Computed values

compound & symmetry & theory & formation energy per oxygen atom in the random phase approximation [eV] \\
\hline
NaCaVO$_{4}$ & Cmcm & derived from the RPA on formation and cohesion (on r2SCAN's orbitals) & -4.82 \\